Formula & System & Theory & Remark & q$_{Bader}$(Si, reacting atom) at the TS [e] & q$_{Bader}$(O, reacting atom) at the TS [e] & q$_{Bader}$(P, reacting atom) at the TS [e] & q$_{Bader}$(Cl, reacting atom) at the TS [e] \\
\hline
amorphous SiO$_{2}$ bearing 1.4 free OH groups per nm² & ligand transfer O* + PCl3 → O-PCl2* + Cl*, which hands Cl to a top Si atom (originally bonded to 4 O), A = 1.45 nm² per surface cell & r²SCAN+rVV10 & one patch of a glass that a learned potential made; the site is in a strained three-membered ring; the surface is metastable, as it has a lower form & 3.25 & -1.51 & 1.53 & -0.56 \\